## MgCp2 adsorbed on bare θ-TaN(0001), ending in Ta, molecular adsorption, coverage 1.12 nm⁻²
vdW-DF2 results
remark: partly dissociated, with a bond stretched by over 18%; the surface is metastable, as it has a lower form; at best metastable, as a reacted form is lower in r2SCAN+rVV10
minimum Mg-Ta distance between adsorbate Mg and surface Ta: 2.89 Å